1. orthorhombic NaScTiO₄ [Pmc2₁]: r2SCAN+rVV10 conduction-band effective mass 2.50 m0
2. CaGeSe2 [Pm]: r2SCAN+rVV10, without spin-orbit coupling, over all directions conduction-band effective mass 0.31 m0
3. monoclinic TiSn₉O₂₀ [C2/m]: HSE06 with spin-orbit coupling where it matters, over all directions conduction-band effective mass 0.27 m0
4. spinel Lu₂CdSe₄: r2SCAN+rVV10, without spin-orbit coupling, over all directions conduction-band effective mass 0.21 m0
5. orthorhombic KNd₂AgS₄ [Cmcm]: r2SCAN+rVV10, without spin-orbit coupling, over all directions conduction-band effective mass 0.75 m0
6. tetragonal Ca₄ZnO₅ [I4]: r2SCAN, without spin-orbit coupling, over all directions conduction-band effective mass 0.45 m0
7. rhombohedral Sc₃IrO₆ [R3̄]: r2SCAN, over all directions conduction-band effective mass 3.85 m0
8. wurtzite lithium bromide: r2SCAN+rVV10 conduction-band effective mass 0.42 m0
9. calcium metagermanate wollastonite [P1̄]: r2SCAN, without spin-orbit coupling, over all directions conduction-band effective mass 0.47 m0
10. tetragonal Cd₃BeSe₄ [I4̄2m]: r2SCAN+rVV10, without spin-orbit coupling, over all directions conduction-band effective mass 0.14 m0
11. Cd4ZnS5 [P63mc]: r2SCAN, without spin-orbit coupling, over all directions conduction-band effective mass 0.18 m0
12. monoclinic Ba₂Sn₃O₈ [C2/m]: r2SCAN, without spin-orbit coupling, over all directions conduction-band effective mass 0.39 m0